Crystal & Symmetry & Functional & Result \\
\hline
Co$_{2}$TaAl & No. 225 & r²SCAN & cell volume per atom 13 A^3/atom \\
manganese(II) tantalate & No. 136 & r²SCAN & largest site-resolved magnetic moment 4.13 μ_B; magnetization 0.00 T; energy gain of the FM state over the most stable alternative spin configuration -9 meV per magnetic atom \\